At the DFT (PBE) level, MnFe2Co (space group R-3m) (+2% uniaxial strain along [11-20]) (remark: doubtful) shows a lattice constant c of 24.42 Å, a density of 8.452 g/cm³, a mean distance to the nearest neighbour of 2.490 Å, a shortest distance from Co to its first shell of neighbours of 2.490 Å, a longest distance from Co to its first shell of neighbours of 2.544 Å and a mean transverse strain of -0.519 %.

According to Stillinger-Weber (force field), HgZnSe2 (space group P3m1) (+1% biaxial strain in the (0001) plane) has a volume of 25.6 Å³ per atom.

At the DFT (PBEsol) level, Hf3ZrO8 (space group I-42m) (-1% uniaxial strain along [001]) shows a volume of 10.8 Å³ per atom.

At the PET-OMat-S (machine-learned potential) level, HfZrSe4 (space group Cmmm) shows a volume of 26.7 Å³ per atom.

At the DFT-LDA level, In4PAsSb2 (space group I-4) (+1.5% biaxial strain in the (001) plane, other dimensions held) shows a calculated band gap of 0.00 eV.

At the DFT-LDA level, WMoS2Te2 (space group P-6m2) (at 4 GPa) (remark: doubtful: the gap is so narrow that the bands may be crossed or inverted) shows a calculated band gap of 0.02 eV.

According to MACE-MPA-0 (machine-learned potential), Ge3Si (space group C2/m) (+2% uniaxial strain along [001]) (remark: without LO-TO splitting) has a top optical phonon of 401 cm⁻¹.

At the DFT-LDA level, KAs4O6I (space group P6/mmm) shows an energy of formation of -1.40 eV per atom.